Calculated properties

Hf5N5O2 [C2/m] was studied in DFT (LDA) (remark: doubtful: it includes the strain energy of another functional's geometry), where its E_f equals -2.5 eV/atom. Within DFT-PBEsol, the (110) surface of Mn2IrAu [P4/mmm] (7.9 Å film) (remark: not the ground state) is found to have a work function of 4.8 eV. Within PBE+D3(BJ), TaMoS4 [P-3m1] is found to have a lattice constant a of 3.228 Å and a length of lattice vector c of 24.04 Å. Within vdW-DF2, a neutral vacancy on the Se sublattice (site 3 of 4) in NbMo3Se8 [Pmm2] (relative to the pure elements, supercell of 24 atoms) (remark: doubtful: it includes the strain energy of another functional's geometry) is found to have an energy of formation of 2.0 eV.